Calculated properties

Ge$_5$N$_8$Sn (space group F$\bar{4}$3m, #216), -1.6% isotropic strain within the (001) plane by DFT (r2SCAN) (remark: without LO-TO splitting) → highest optical phonon frequency at Γ 932 cm-1
A15 Nb$_3$Rh, +0.5% uniaxial deformation along [110] by DFT (PBEsol) (remark: without LO-TO splitting) → highest optical phonon frequency at Γ 281 cm-1